Simulation summary

c-Zr3N4(100) slab; r²SCAN; r2SCAN-calculated energy of nondissociative adsorption of CH4: -0.30 eV
Mo16Ru19Ir18Zn27 in Amm2, (100) surface; r²SCAN; r2SCAN-calculated energy of nondissociative adsorption of CH4: -0.14 eV